Simulation summary

At the MACE-MPA-0 (machine-learned potential) level, Cr2RhN (R3m, No. 160) shows an elastic constant C44 of 104.4 GPa, a Poisson's ratio (Hill average) of 0.276, a longitudinal speed of sound in a polycrystal of 6.040 km/s, a transverse speed of sound in a polycrystal of 3.362 km/s and an elastic Debye temperature of 508.6 K.